{"compound": "interstitial H in non-crystalline In-Mg oxide of metal ratio In:Mg = 5:1", "system": "145-atom sample no. 2", "method": "r2SCAN + transition-state theory", "remark": "a learned potential made the glass; not checked against measurements", "H/D diffusivity ratio, DH/DD, at 100 °C": 1.7, "H/D diffusivity ratio, DH/DD, at 200 °C": 1.5, "H/D diffusivity ratio, DH/DD, at 300 °C": 1.5, "H/D diffusivity ratio, DH/DD, at 400 °C": 1.4}